First-principles data

CsScBr4 in P21/c by DFT-HSE06 => energy of formation -1.98 eV/atom
BeSiO3 in Ibam by DFT-r2SCAN => energy of formation -2.99 eV/atom
monoclinic Be$_{6}$Al$_{4}$Si$_{8}$C$_{11}$N$_{4}$ in Cm, #8 by r2SCAN+rVV10 => energy of formation -0.59 eV/atom
orthorhombic LiSi$_{3}$B$_{6}$ in Cmce, #64 by DFT-r2SCAN => energy of formation -0.15 eV/atom
monoclinic AuPO$_{4}$ (gold(III) phosphate) in C2/c, #15 by DFT-r2SCAN => energy of formation -1.44 eV/atom
rhombohedral Y$_{2}$AsSe in R-3m, #166 by DFT-r2SCAN => energy of formation -1.98 eV/atom
rhombohedral MgZn$_{4}$InGaO$_{8}$ in R3m, #160 by DFT-r2SCAN => energy of formation -1.92 eV/atom
triclinic copper platinum vanadium oxide CuPt$_{2}$VO$_{7}$ in P-1, #2 by r2SCAN+U => energy of formation -1.19 eV/atom
monoclinic SiPN$_{3}$ in Cc, #9 by DFT-r2SCAN => energy of formation -0.81 eV/atom
cubic La-Ni-In compound La$_{6}$NiIn$_{2}$ in Fm-3m, #225 by DFT-r2SCAN => energy of formation -0.36 eV/atom
tetragonal cadmium hafnium nitride CdHfN$_{2}$ in I-42d, #122 by r2SCAN+rVV10 => energy of formation -0.97 eV/atom
monoclinic LaScP$_{2}$O$_{2}$N$_{4}$ in C2/c, #15 by DFT-HSE06 => energy of formation -1.84 eV/atom
monoclinic aluminum tungsten oxide AlWO$_{4}$ in C2/m, #12 by DFT-HSE06 => energy of formation -2.52 eV/atom
orthorhombic sodium zinc aluminum sulfide NaZnAlS$_{3}$ in Pmn2$_{1}$, #31 by DFT-r2SCAN => energy of formation -1.23 eV/atom
trigonal CoAl$_{5}$Te$_{3}$O$_{18}$ in P321, #150 by DFT-r2SCAN => energy of formation -2.12 eV/atom
Ra2AuP in Fm-3m by DFT-r2SCAN => energy of formation -0.93 eV/atom